DFT (PBEsol) run on indium aluminum oxide InAlO₃ (R32, no. 155), neutral vacant In site, vs. pure elements, 40 atoms/cell finished: formation enthalpy = 7.35 eV